Simulation summary

[HSE06] BaCu₂As₂ (space group P4/nmm): theoretical band gap = 0.00 eV
[vdW-DF3-opt1] Cs₂AuAs (space group Cmcm), +1.5% biaxial strain in the (001) plane: theoretical band gap = 0.85 eV